DFT results

Formula & Symmetry & Case & Functional & Remark & Energy of formation [eV] \\
\hline
Ge$_5$Si$_2$C & Cmm2, orthorhombic & Cu$_{i}^{×}$, 32 atoms per supercell, pure elements as reference & rMS-RPBEl & doubtful: it includes the strain energy of another functional's geometry & 1.14 \\
In$_5$Ga$_3$Se$_8$ & Pm, monoclinic & V$_{Se}^{×}$ (site 8 of 8), 32 atoms per supercell, pure elements as reference & r2SCAN+D3(BJ)-ATM & doubtful: it includes the strain energy of another functional's geometry & 2.42 \\